Simulation summary

| crystal | case | theory | remark | per-cell infrared absorption intensity for light polarized normal to the surface [km/mol] |
|---|---|---|---|---|
| amorphous SiO2 surface model (OH coverage = 4.1 nm⁻²) | band of the Si-O stretch of OH bonded to Si (mixed with the motion of the slab's own bonds; the lower in wavenumber of 2 such; 4 modes per cell) at the reacting site before the step O-H* + SiMe2(NMe2)2 → O-SiMe(NMe2)2* + CH4, supercell cross-section 1.5 nm² | rev-vdW-DF2 | not checked against measurements; one small patch, and a learned potential made the glass | 250 |